We ran PBEsol on HSE06 geometries on the point defect W$_\text{Ga}$ in monoclinic gallium sesquioxide (charge 0, spin 3/2, on the Ga site with 6 O at a mean 2.00 Å, about Cs symmetry, nucleus: W with 6 O at 2.07 to 2.14 Å, part of the defect and with the most spin) (remark: transition-metal guests' couplings missed their lab check; the orbital term is left out, and may be large; the isotropic part lacks core polarization) and found that its dipolar hyperfine constant T(¹⁸³W) (A∥ = A$_{iso}$ + 2T) is 0.12 MHz. We ran RPBE//rev-vdW-DF2 on the dissociation of adsorbed CH$_{3}$CH$_{2}$OH into adsorbed CH$_{3}$CHOH and H on CH$_{2}$CHCH$_{2}$-precovered Ru(0001) (2.9 CH$_{2}$CHCH$_{2}$ per nm²) (surface cell area 1.02 nm²) (remark: not checked against measurements) and found that its ΔE$_{rxn}$ (species adsorbed separately) is 0.38 eV. We ran TASK on a (V_O + 2H) defect near the interface of HfO$_{2}$ with the Si(001) substrate (in amorphous HfO$_{2}$, 2.7 Å from interface 1, where the upper (001) face of Si meets HfO$_{2}$) (remark: one site in one model; one charge is only metastable; the same calculation in HSE06 missed its lab check) and found that its thermodynamic charge-state transition energy (+2/+1) from the top of the silicon valence band is 2.00 eV and its thermodynamic charge-state transition energy (+1/0) from the top of the silicon valence band is -0.69 eV. When Ta2 adsorbed on single-layer 1T-SnS$_{2}$ (minimum-energy geometry found, adsorbate–surface reaction allowed) is calculated with rev-vdW-DF2 (remark: the same calculation in r2SCAN+rVV10 missed its lab check; it reacts with the surface, and a lower structure may well be missing), the −E$_{form}$ per atom of the adsorbed cluster, relative to isolated adatoms (positive = stable) is 0.72 eV, the ΔE per atom relative to bulk metal is 0.01 eV and the E$_{bind}$ per atom, free-atom reference (positive = stable) is 8.24 eV. When the reaction 2 Al(CH3)3(g) + WO2Cl2(g) → W(s) + 2 AlCl(g) + 2 CO(g) + 3 H2(g) + 4 CH3(g) is calculated with CCSD(T) with measured sublimation enthalpies, the reaction enthalpy at 298 K is 11.18 eV. When Mg segregated to the coincidence interface between Mo(110) and Si-terminated 3C-SiC(111) (0.84 nm² of interface per solute atom, surface cell ratio 6:5, relative rotation 19.5°, residual SiC strain 2.3% / 0.2%) is calculated with r²SCAN (remark: this method missed its lab check; an idealized interface, with no sites tried inside the SiC), the Rice-Wang strengthening energy per solute atom (positive = strengthening, negative = embrittling), solute remaining on the Mo surface is -0.87 eV and the change in work of separation per unit area (solute on the Mo fracture surface) is -0.17 J/m^2. We ran RPBE//rev-vdW-DF2 on the surface reaction CoF(ads) → Co(ads) + F(ads) on Co/Si-terminated CoSi$_{2}$(110) and found that its activation barrier relative to the adsorbed reactant is 0.87 eV. When a kink in a step parallel to the [1-11] direction on the (110) facet of elemental tantalum in Im-3m (Ta atom with coordination number 11 (cutoff 3.41 Å) on the unreconstructed (13 11 -4) vicinal surface, kink spacing 9.5 Å, terrace width 9.6 Å) is calculated with GGA-PBEsol, the atomic shift from the bulk-truncated position perpendicular to the vicinal plane (positive toward the vacuum) is -0.02 angstrom, the mean signed deviation of bond lengths from their bulk values is -0.8 % and the mean energy of the filled d states (E$_{F}$ set to zero) is -1.60 eV. When an N atom (in C8H25N4Zr; bonded to H, 2 C and Zr) of reacted Zr(NMe2)4 (turned into C8H25N4Zr (with H from the slab, on O)) on Si$_{0.5}$Ge$_{0.5}$(100) with Si–OH and Ge–H on every dimer, alternating sides along the dimer row (adsorbate coverage of 0.82 per nm²) is calculated with r²SCAN ΔSCF on r²SCAN+rVV10 geometries (remark: not checked against measurements; one random arrangement of the alloy; other products may be lower), the change in N 1s binding energy from that of N bonded to 2 C and Zr in tetrakis(dimethylamino)zirconium vapour is 1.47 eV, the N 1s core-level shift in the initial-state approximation, referenced to N with 2 C and one Zr as bonded neighbors in gaseous Zr[N(CH3)2]4 is 1.88 eV and the final-state contribution to the N 1s core-level shift vs. N bonded to 2 C and Zr in gas-phase Zr(NMe2)4 is -0.41 eV. We ran r²SCAN on F interstitial in low-density amorphous InGaZnO$_{4}$ (5.24 g/cm³) (site where it relaxes to a fluoride ion in charge state -1, F coordinated to two In atoms at 2.16 and 2.18 Å, E$_{F}$ at the CBM, relative to ½F$_{2}$) (remark: a learned potential made the glass; not checked against measurements; one site in one model) and found that its formation energy in charge state -1 is -3.37 eV. We ran transition-state theory on PBEsol with r²SCAN+rVV10's prefactor on Zn/H/Si(100)-(2×1) (single Zn adatom, one H per dimer atom) (remark: the same calculation in r2SCAN+rVV10 missed its lab check on barriers; the prefactor is assumed, and may be tenfold off) and found that its hopping rate per path in the second easiest direction at 25 °C is 4.7e+07 s⁻¹, its hopping rate per path in the second easiest direction at 100 °C is 5.5e+08 s⁻¹, its hopping rate per path in the second easiest direction at 250 °C is 9e+09 s⁻¹ and its hopping rate per path in the second easiest direction at 400 °C is 4.3e+10 s⁻¹. When the point defect Ru$_\text{i}$ in zinc-blende cadmium(II) telluride in F-43m (under the most favourable growth conditions for the dopant, Δμ_Ru = 0 eV relative to the elemental phase) is calculated with r²SCAN+rVV10 with HSE06 band edges (remark: a lower state may be missing; not checked against measurements), the defect formation energy at the valence band maximum (q = +3) is 2.32 eV, the defect formation energy at the valence band maximum (q = +2) is 2.06 eV, the defect formation energy at the valence band maximum (q = +1) is 2.37 eV, the defect formation energy at the valence band maximum (q = 0) is 3.48 eV, the defect formation energy at the valence band maximum (q = -1) is 5.24 eV and the defect formation energy at the valence band maximum (q = -2) is 7.43 eV. When the surface reaction CH$_{3}$CH(CH$_{3}$)OH_ads → CH$_{3}$C(CH$_{3}$)OH_ads + H_ads on Mo(110) with 8.0 × 10¹⁴ cm⁻² of preadsorbed Cl (surface cell area 1.12 nm²) is calculated with RPBE//rev-vdW-DF2 (remark: the layer rearranges into a higher form than its reference, and a lower one may exist; the barrier may be too low, as DFT didn't follow the whole path), the transition-state energy referenced to the vapour-phase reactant is 2.27 eV. When I migration by the interstitial mechanism in TaN in P-62m (at rest I takes a site of N and pushes that atom out, in the fastest direction, along [001], under 1 bar each of HI and H2, as if the solution stayed dilute and no compound formed) is calculated with r²SCAN+rVV10 + harmonic transition-state theory on rescaled r²SCAN geometries and vibrations (remark: not checked against measurements; the small cell strains the interstitial, raising its energy; the small cell strains the saddle, raising its energy; one saddle of the network is mostly a move of host atoms, with an assumed prefactor; a lower path may have been missed), the log₁₀[Φ/(atoms m⁻¹ s⁻¹)] at 100 °C is -209.6, the log₁₀[Φ/(atoms m⁻¹ s⁻¹)] at 400 °C is -109.0 and the log₁₀[Φ/(atoms m⁻¹ s⁻¹)] at 800 °C is -62.2. When the (C$_\text{B}$ + Si$_\text{B}$) complex in h-boron nitride in P6$_{3}$/mmc (at the measured lattice, charge +1, spin 1/2, about C1 symmetry, nucleus: C with 3 N at 1.34 to 1.38 Å, part of the defect, 2.66 Å from the atom with the most spin) is calculated with r²SCAN on HSE06 geometries (remark: in a test radical the isotropic part was over 25% off the all-electron value), the ¹³C Fermi contact term a is 8.26 MHz and the dipolar part of the ¹³C hyperfine interaction, (A∥ − A$_{iso}$)/2 is 5.08 MHz. We ran GGA-PBEsol on Al_6 supported on β-Si$_{3}$N$_{4}$ (10-10) with 4.5 NH$_{2}$ per nm² and 4.5 NH per nm² (most favorable adsorption geometry found, cluster unreacted with the surface) (remark: the same calculation in r2SCAN+rVV10 missed its lab check; may include a change of the surface itself; a cluster changed between flat and heaped in this method; the flat form isn't level) and found that its −E$_{form}$ per atom of the adsorbed cluster, relative to isolated adatoms (positive = stable) is 1.33 eV and its ΔE for detaching one adatom to infinite separation on the surface is 2.02 eV. When Mg on Si's site next to interstitial Li in α-quartz SiO2 in P3221 (in its lowest form at each charge) is calculated with HSE06 (remark: not checked against measurements), the V$_{rel}$ (q = 0) is 25.7 Å3. We ran HSE06 on the (Al$_\text{Hf}$ + Ti$_\text{Hf}$) complex in ordered Hf$_{0.5}$Zr$_{0.5}$O$_{2}$ in Pc (polar orthorhombic phase, Hf and Zr in alternate (001) planes, charge -2, spin 1/2, about C1 symmetry, nucleus: Zr with 7 O at 2.05 to 2.24 Å, 3.39 Å from the atom with the most spin) (remark: hardly checked against measurements for such a metal; the isotropic part is numerically unsure by about 3 MHz; the isotropic part lacks core polarization) and found that its smallest-magnitude principal value of the ⁹¹Zr hyperfine tensor is -7.73 MHz, its ⁹¹Zr principal hyperfine coupling constant of intermediate magnitude is -8.59 MHz and its ⁹¹Zr principal hyperfine coupling constant of largest magnitude is -8.88 MHz. We ran r²SCAN+rVV10 on the point defect Si$_\text{Ge}$ in ordered GeSe$_{0.25}$S$_{0.75}$ in P-1 (chemically ordered alloy, 2i site, 3 S neighbors, mean bond length 2.44 Å) and found that its r$_{min}$(Si–S), charge state q = +2 is 2.04 angstrom and its Si displacement from the ideal lattice site, charge state +2 is 1.08 angstrom. We ran r²SCAN on Br trapped at a vacancy of Al in Ru2Al3 in I4/mmm (the lowest of the inequivalent Al sites, Br next to 5 Ru and 5 Al) and found that its minimum Br-Ru distance is 2.43 angstrom, its minimum Br-Al distance is 2.82 angstrom and its off-centre distance of bromine from the closest ideal aluminum site (vacated) is 0.09 angstrom. When formation of cyclo[C(O)CCHCH$_{2}$CHCCH$_{2}$CH$_{2}$]* and H* from cyclo[C(O)CCH$_{2}$CH$_{2}$CHCCH$_{2}$CH$_{2}$]* on the Pt(111) facet is calculated with harmonic transition-state theory on rev-vdW-DF2 (remark: this method missed its lab check on barriers), the log10 k$_{fwd}$ (s⁻¹) at 200 °C is 9.3, the log10 k$_{fwd}$ (s⁻¹) at 300 °C is 10.0, the log10 k$_{fwd}$ (s⁻¹) at 400 °C is 10.5 and the log10 of the backward rate constant in site⁻¹ s⁻¹ at 300 °C and unit coverages is 4.3. When the reaction 5 MoH2Cp2(g) + 3 SiH3CH3(g) → Mo5Si3(s) + 53/5 CpH(g) + 36/5 H2(g) is calculated with r²SCAN+rVV10//rev-vdW-DF2 (remark: this method missed its lab check, putting depositions too far uphill), the ZPE-uncorrected reaction energy (electronic energies only) is 1.20 eV, the free energy change of the reaction at 200 °C, 1 bar of each gas is -5.63 eV, the free energy change of the reaction at 300 °C, 1 bar of each gas is -7.00 eV and the free energy change of the reaction at 400 °C, 1 bar of each gas is -8.35 eV. We ran rev-vdW-DF2 on IrCl(CO)3 adsorbed on Al/Ir-terminated IrAl(110) precovered with 3.9 Al per nm² (1.02 nm² cell) (remark: an adsorbed state may be short-lived; it may split as it lands) and found that its nearest surface Al distance from adsorbate Ir is 2.65 angstrom, its nearest surface Al distance from adsorbate Cl is 2.48 angstrom, its longest Ir–C bond in the adsorbed species is 1.96 angstrom, its longest C–O bond in the adsorbed species is 1.16 angstrom and its Ir–Cl bond length in the adsorbate is 2.52 angstrom. When an O vacancy near the interface of SiO2 on GaN(1-100) (0.7 Å into the amorphous SiO2 from interface 1, total charge 0, reaction: the O vacancy + H2 → 2 H on its cations) is calculated with r²SCAN+rVV10 (remark: one path at one site in one model; an end point may not be fully relaxed; not checked against measurements), the initial-state energy on the reaction path, measured from the bare neutral site and isolated H$_{2}$ is 0.17 eV. We ran DD-PBE0 on HSE06 geometries on the (B$_\text{C}$ + Ga$_\text{Si}$) complex in 4H-carborundum (4H polytype, charge -1, spin 1/2, on the hexagonal site of Si and the quasi-cubic site of C, about Cs symmetry, nucleus: Ga with 3 C at 1.98 Å and 1 B at 2.12 Å, part of the defect, 2.12 Å from the atom with the most spin) and found that its ⁶⁹Ga quadrupolar coupling constant C$_{Q}$ is 35.7 MHz and its Voronoi atomic spin population ρ is 0.144 electrons. We ran rev-vdW-DF2 on the surface step AlH(CH$_{3}$)$_{2}$I* + Cu* → Al(CH$_{3}$)$_{2}$I* + CuH* on the Al/Cu-terminated (001) surface of η2-CuAl, indexed with axes b < c < a (remark: this method missed its lab check; the saddle is only one stage's, and another may be higher; the barrier may be too low, as DFT didn't follow the whole path; DFT didn't follow the whole path) and found that its activation energy relative to the separately adsorbed reactants is 0.20 eV. When the reaction Co(iPr-amd)2(g) + 24 N2O(g) → Co(s) + 12 CO2(g) + 4 HCN(g) + 15 H2(g) + 24 N2(g) (iPr-amd: N,N'-diisopropylacetamidinate) is calculated with rev-vdW-DF2 (remark: this method missed its lab check, putting depositions too far uphill), the ZPE-uncorrected reaction energy (electronic energies only) is -43.47 eV, the free energy change of the reaction at 200 °C, 1 bar of each gas is -67.81 eV, the free energy change of the reaction at 300 °C, 1 bar of each gas is -71.97 eV and the free energy change of the reaction at 400 °C, 1 bar of each gas is -76.21 eV. We ran r²SCAN+rVV10 on a gain peak (mostly the Ge-H stretch of GeH bonded to three Ge) in the infrared difference spectrum (after less before, reacting groups only, field normal to the surface, 20 cm-1 line width) of the step S-H* + HfCl4 → S-HfCl3* + HCl on Ge(100)-(2×1), with one SH and one H on each dimer, and every SH on the same side of the row (1.3 nm² cell) (remark: the product may have lower forms) and found that its vibrational frequency in the harmonic approximation is 2106 1/cm. We ran r²SCAN+rVV10 on a shorted capacitor of polar (Pca21) Hf0.5Zr0.5O2 (001) between Si-ended CoSi2(001) electrodes (8 cation planes thick, ordered alloy, fluorite-type CoSi2 strained to fit the film, abrupt single-domain model, polarization counted from cubic fluorite, with 1/2 O added and 1/2 H added for each outermost cation at its top interface, polarized toward the top interface) (remark: not checked against measurements; the electrode is strained by up to 5.1%; an electrode reconstructed) and found that its out-of-plane E-field in the film (negative if depolarizing) is -5.7 MV/cm. We ran r²SCAN+rVV10 on the antipolar Pbca phase of ZrO$_{2}$ with Lu substituted on 6.25% of the cation sites and 1.56% of the O sites vacant for charge compensation (on a (001) polar-phase template at -2% epitaxial strain, in its own energetically favored orientation, one Zr$_{30}$Lu$_{2}$O$_{63}$ quasirandom configuration) and found that its effective coordination number of lutetium is 6.4, its average bond length of Lu is 2.219 angstrom, its effective coordination number of zirconium is 6.7, its average bond length of Zr is 2.146 angstrom, its effective coordination number of oxygen is 3.4 and its average bond length of O is 2.147 angstrom. When the point defect Re$_\text{i}$ in columbium carbide in Fm-3m is calculated with PBEsol on r²SCAN geometries (remark: not checked against measurements; the ideal crystal is unstable in this method), the solution energy of Re relative to bulk Re is 9.48 eV. When an In atom (bonded to 6 O; 3.65 Å from the defect) at an O vacancy (charge +2; the missing O was bonded to 3 In; nearest metals In at 2.3 Å, In at 2.4 Å, In at 2.8 Å, In at 3.6 Å and In at 3.6 Å) in amorphous oxide with a metal composition of In:Ga:Zn = 4:1:1 is calculated with HSE06 on r²SCAN geometries (remark: such values missed their lab check, which had only other elements; a learned potential made the glass; includes a lasting rearrangement of the glass), the QCC C_Q for In-115 is 140 MHz.